NbCrCo [Imma] by r²SCAN → longest Cr–neighbour distance in the first coordination sphere 2.403 Å
CrAu5 [Cmmm] by r²SCAN → longest Cr–neighbour distance in the first coordination sphere 2.896 Å